According to MACE-MPA-0 (machine-learned potential), Ca2MnS3 (P-3m1) (remark: not the ground state) has a volume of 21.4 Å³ per atom. According to WC, cubic RuPtAgAl (F-43m) has a calculated band gap of 0.00 eV. At the DFT (r2SCAN) level, Pb2ZrSnO6 (Pm) (+1.5% biaxial strain in the (001) plane) shows a calculated band gap of 2.96 eV. At the SevenNet-0 (machine-learned potential) level, tetragonal FeTi2Ge2 (P4/mbm) shows a volume of 14.8 Å³ per atom. According to DFT (r2SCAN), MgCoNi3O8 (R-3m) has a density of states within about 0.4 eV of the Fermi level of 0.658 states/eV per atom. At the DFT (LDA) level, rhombohedral Fe2OsB3 (R32) shows a density of states within about 0.2 eV of the Fermi level of 0.402 states/eV per atom. At the r²SCAN+rVV10 level, orthorhombic NiCo2Cu2Al (Imm2) (with the lattice vectors of IrCo2Cu2Al) (remark: doubtful: the average over energy may be far from the value at the Fermi level itself, and can even change the other way) shows a density of states within about 0.2 eV of the Fermi level of 0.662 states/eV per atom. According to SevenNet-l3i5 (machine-learned potential), orthorhombic Zn2Hg2S3Te (Pmmm) has a lowest optical phonon at the zone centre (negative if imaginary) of -137.7 cm⁻¹. At the MACE-MPA-0 (machine-learned potential) level, rhombohedral Hf3Mo2C2N3 (R3m) shows a bulk modulus of 272 GPa. At the DFT-PBEsol level, orthorhombic In2TiN3 (Cmmm) shows a volume of 11.7 Å³ per atom. At the GW (G0W0 from r²SCAN) level, BaAl2TiO6 (P4/mmm) shows a calculated band gap of 1.17 eV. According to DFT (r2SCAN), cubic Sc4SiTe3 (Pm-3m) has a Poisson's ratio (Hill average) of 0.252, a longitudinal speed of sound in a polycrystal of 5.071 km/s, a transverse speed of sound in a polycrystal of 2.920 km/s and an elastic Debye temperature of 333.4 K. According to LDA+U, trigonal CaTiN2O8 (P-3) has a hole mass (harmonic mean over directions) of 1.595 m_e. At the hybrid DFT (HSE06) level, orthorhombic InAl4P2As3 (Imm2) shows a calculated band gap of 1.67 eV. At the DFT-PBEsol level, cubic MoO2 (Pa-3) (with the lattice vectors of RuO2) shows a calculated band gap of 0.00 eV. At the DFT-PBEsol level, hexagonal Sc4GaC2Sb (P-6m2) shows a formation energy of -0.69 eV per atom. At the MACE-MPA-0 (machine-learned potential) level, orthorhombic Be2HgSSe2 (Cmc21) shows a shear modulus (Hill average) of 33.56 GPa, a Young's modulus (Hill average) of 86.63 GPa, a Poisson's ratio (Hill average) of 0.291, a longitudinal speed of sound in a polycrystal of 4.475 km/s, a transverse speed of sound in a polycrystal of 2.430 km/s and an elastic Debye temperature of 297.9 K. According to DFT-PBEsol, trigonal Na2AgCoCl6 (P-3m1) has an electron effective mass of 1.49 electron masses. At the DFT (r2SCAN) level, monoclinic Rb2KNaCu2As2 (Pm) shows a hole mass (harmonic mean over directions) of 1.727 m_e. At the DFT-PBEsol level, TaPtSi (F-43m) shows a bulk modulus of 203 GPa. At the DFT (r2SCAN) level, baddeleyite-type HfO2 (remark: doubtful) shows a hole mass (harmonic mean over directions) of 2.546 m_e. At the PET-OMat-S (machine-learned potential) level, cubic BeTiIrAl (F-43m) shows a formation energy of -0.66 eV per atom. According to DFT (r2SCAN), tetragonal WFe3Si2 (P4/mmm) (at 3 gigapascals) has a volume of 11.0 Å³ per atom. At the SevenNet-l3i5 (machine-learned potential) level, trigonal Ga3B3As4Bi2 (P3m1) shows a bulk modulus of 68 GPa. According to MACE-MPA-0 (machine-learned potential), trigonal Co6NiTa2V2 (P3m1) (-4.5% (0001) biaxial strain) has a volume of 12.0 Å³ per atom. According to MGGAC, hexagonal Ta2Cr2AlC3 (P63/mmc) (-1% (0001) biaxial strain) has a calculated band gap of 0.00 eV. At the DFT (LDA) level, monoclinic Al2S3 (Cm) shows a calculated band gap of 1.69 eV. In experiments on Al2S3 (wurtzite), the band gap is 4.1 eV (298 K). At the hybrid DFT (HSE06) level, Na2Zn2BiAs (P-4m2) shows a volume of 23.8 Å³ per atom. According to EAM (force field), monoclinic Ta5Ni (C2/m) has a volume of 16.7 Å³ per atom. According to DFT (r2SCAN), orthorhombic Mg3CdF8 (Cmmm) (+3% (100) biaxial strain) (remark: doubtful) has a hole mass (harmonic mean over directions) of 1.895 m_e. At the hybrid DFT (HSE06) level, tetragonal CsKCuBrCl6 (P4/nmm) shows an energy relative to the I-4m2 order of -2.780 meV/atom. According to r²SCAN+D3(BJ), orthorhombic ZrTe5 (Cmcm) (+0.75% strain applied along the [001] axis) has a longest distance from Zr to its first shell of neighbours of 2.992 Å and a mean transverse strain of -0.136 %.